Calculated properties

## amorphous InGaZnO4, O atom (bonded to 2 In and 1 Ga; 2.85 Å from the defect) at interstitial H (charge -1; as H on metal; nearest metals In at 1.9 Å, In at 2.2 Å, Ga at 2.6 Å, Ga at 2.6 Å and Zn at 2.8 Å)
r2SCAN results
remark: not checked against measurements; a learned potential made the glass; usually not the lowest form at this charge; without the cell's charged background, about 0.2 eV higher per unit of positive charge; with the core hole its sign may differ
O 1s binding energy shift in the initial-state approximation, relative to the O mean in the pristine film: 0.04 eV
initial-state ΔBE(O 1s) vs. the same atom without the defect: -0.13 eV